Calculated properties

rev-vdW-DF2 predicts that CoCp2 adsorbed on bare Ir(111) (not dissociated, surface concentration 0.98E14 cm-2) (remark: partly dissociated, with a bond stretched by over 18%) has a minimum Co-Ir distance between adsorbate Co and surface Ir of 2.45 Å.